{"compound": "MgSn5", "space_group": "P-62m", "system": "neutral antisite Sn on the Mg sublattice (Sn(Mg)), 36-atom simulation cell, Mg-rich chemical potentials", "method": "HSE06", "remark": "doubtful: it includes the strain energy of another functional's geometry", "formation energy [eV]": 0.32}
{"compound": "RhIn2", "space_group": "Fm-3m", "system": "(111) slab, t_film = 10.9 Å", "method": "optB88-vdW", "work function [eV]": 4.29}